DFT results

amorphous SiO2 with a surface OH density of 4.1 nm⁻², band of the C-H stretch of CH bonded to two C and Ru (5 modes per cell) at the reacting site before the step O-H* + O-Ru(C5H5)* → (O)2Ru* + CpH (earlier: RuCp2 binds at O-H and loses Cp as CpH), 1.5 nm² cell by DFT-PBEsol (remark: not checked against measurements; one small patch, and a learned potential made the glass) => infrared intensity (per cell, field normal to the surface) 0.5 km/mol
O vacancy at the 180° domain boundary on the (010) plane in polar Pca2₁ HfO2, with the tetragonal pattern kept and the polar layers in register, at -1% biaxial strain across the polar axis, charge 0, defect at (0.25, 0.75, 0.25) of the non-polar parent's cell, 3-fold O site, one defect per 53 Å² of wall, wall moving with oxygen staying in its cation tetrahedron by LDA on r2SCAN+rVV10 geometries (remark: not checked against measurements) => highest overall climb for the wall to pass the defect (easier direction) 0.187 eV, highest overall climb for the wall to pass the defect (harder direction) 0.188 eV